Task: estimate the r2SCAN+rVV10 result for the coincidence interface of Ru(0001) with O-terminated α-quartz SiO2(0001) (matched at 13:4 surface cells, rotated by 13.9°, SiO2 strained by -0.9% and -0.9%) (remark: not checked against measurements; an idealized interface; the bare oxygen-rich face may have a lower form; its electronic or magnetic state is unsure).
Answer: work of cleaving inside the Ru, leaving its interfacial layer attached 6.32 J/m²

Task: estimate the r2SCAN+rVV10 result for the coincidence interface of Ru(0001) with N-terminated WC-type TaN(0001) (matched at 16:13 surface cells, rotated by 13.9°, TaN strained by 2.2% and 2.2%) (remark: not checked against measurements; an idealized interface; its electronic or magnetic state is unsure).
Answer: work of cleaving inside the Ru, leaving its interfacial layer attached 6.62 J/m²